Simulation summary

Si, Zn_Si–Ga_Si complex, charge 0, spin 1/2, about Cs symmetry, nucleus: Si with 3 Si at 2.34 to 2.37 Å and 1 Ga at 2.38 Å, 4.53 Å from the atom with the most spin, mean of 2 alike by PBEsol on HSE06 geometries (remark: probably depends on the cell's size) → site spin magnetisation (Voronoi-cell integration) 0.018 electrons
IrSi (space group Pnma, #62), point defect Nᵢ, most stable position, N coordination: 1 Si + 3 Ir by r²SCAN → partial charge on nitrogen from Bader analysis -1.36 e, V_Bader(N) 9.5 Å^3
gas-phase dissociative electron attachment e⁻ + Hacnac → acnac + H⁻, parent molecule: 4-methylamino-3-penten-2-one, acnac: the neutral radical of the 4-methylamino-3-penten-2-onato ligand by CCSD(T)//ωB97X-D3(BJ) (remark: not checked against measurements) → thermochemical threshold Eth(0 K) 3.32 eV
α-quartz SiO₂ (space group P3₂21, #154), Ge_Si–As_Si complex, charge +1, atom: Ge with 4 O at 1.72 to 1.80 Å, part of the defect by PBEsol ΔSCF on r2SCAN geometries (remark: such values missed their lab check) → Ge 2p binding energy minus that of germanium substituting for silicon in charge state 0 1.13 eV